Calculated properties

With r²SCAN, we obtain for a Zn atom (bonded to 4 O; 1.90 Å from the defect) at an O vacancy (charge +2; the missing O was bonded to 2 Ga and 1 Zn; nearest metals Zn at 1.9 Å, Ga at 1.9 Å, Ga at 3.0 Å, Zn at 3.3 Å and Ga at 3.5 Å) in gallium zinc oxide (amorphous, 2 Ga per 1 Zn) (remark: such values missed their lab check; a learned potential made the glass) a C_Q (e²qQ/h) of ⁶⁷Zn of 23.1 MHz and a ηQ of 0.50.
With LAK on r²SCAN geometries, we obtain for a Zn atom (bonded to 3 O; to 4 O without the defect; 1.99 Å from the defect) at an O vacancy (charge 0; the missing O was bonded to 1 In, 1 Ga and 1 Zn; nearest metals Ga at 1.6 Å, In at 1.6 Å, Zn at 2.0 Å, In at 3.3 Å and Zn at 3.4 Å) in amorphous oxide with a metal composition of In:Ga:Zn = 2:1:2 (remark: such values missed their lab check; a learned potential made the glass) a C_Q (e²qQ/h) of ⁶⁷Zn of 26.7 MHz.
With LAK on r²SCAN geometries, we obtain for a Zn atom (bonded to 4 O; 2.81 Å from the defect) at interstitial H (charge +1; as a hydroxyl; nearest metals In at 2.4 Å, Zn at 2.4 Å, Zn at 2.5 Å, Zn at 2.6 Å and Zn at 2.7 Å) in amorphous In-Ga-Zn oxide (In:Ga:Zn = 2:1:3) (remark: such values missed their lab check; a learned potential made the glass) a C_Q (e²qQ/h) of ⁶⁷Zn of 23.6 MHz.
With r²SCAN, we obtain for a Zn atom (bonded to 4 O; 3.04 Å from the defect) at interstitial H (charge -1; as a hydroxyl; nearest metals Zn at 2.5 Å, Zn at 2.6 Å, Ga at 2.7 Å, In at 2.9 Å and Zn at 3.0 Å) in amorphous oxide with a metal composition of In:Ga:Zn = 1:1:2 (remark: such values missed their lab check; a learned potential made the glass; metals trap two of the electrons, and in HSE06 such forms are almost never as stable as charge +1; includes a lasting rearrangement of the glass) a C_Q (e²qQ/h) of ⁶⁷Zn of -18.7 MHz and a ηQ of 0.65.
Calculations on a Zn atom (bonded to 4 O; 3.42 Å from the defect) at interstitial H (charge -1; as H on metal; nearest metals In at 1.9 Å, In at 2.2 Å, Ga at 2.8 Å, Zn at 2.9 Å and In at 2.9 Å) in amorphous oxide with a metal composition of In:Ga:Zn = 3:1:1 with r²SCAN (remark: such values missed their lab check; a learned potential made the glass; usually not the lowest form at this charge) yield a C_Q (e²qQ/h) of ⁶⁷Zn of -17.5 MHz and a ηQ of 0.74.
With HSE06 on r²SCAN geometries, we obtain for a Zn atom (neighbours O at 1.91, 1.95, 1.98 and 2.02 Å; nearest metal Zn at 2.66 Å; 3.19 Å from the defect) at an O vacancy (charge +2; the missing O was bonded to 2 In and 2 Zn; nearest metals In at 2.2 Å, Zn at 2.2 Å, In at 2.4 Å, Zn at 2.5 Å and Zn at 3.2 Å) in indium zinc oxide (amorphous, 1 In per 5 Zn) (remark: such values missed their lab check; a learned potential made the glass; the structure isn't a minimum in HSE06) a C_Q (e²qQ/h) of ⁶⁷Zn of 22.8 MHz and a ηQ of 0.59.
With LAK on r²SCAN geometries, we obtain for a Zn atom (bonded to 4 O; 3.19 Å from the defect) at interstitial H (charge -1; as H on metal; nearest metals Zn at 1.7 Å, Zn at 1.7 Å, Ga at 2.9 Å, Zn at 3.2 Å and Zn at 3.2 Å) in gallium zinc oxide (amorphous, 1 Ga per 5 Zn) (remark: such values missed their lab check; a learned potential made the glass; usually not the lowest form at this charge) a C_Q (e²qQ/h) of ⁶⁷Zn of 22.7 MHz.
With r²SCAN with semicore states, we obtain for a Zn atom (bonded to 4 O at 1.95 to 2.14 Å) in indium zinc oxide (amorphous, 2 In per 1 Zn) (defect-free, quenched sample 7) (remark: such values missed their lab check; a learned potential made the glass) a C_Q (e²qQ/h) of ⁶⁷Zn of 35.2 MHz.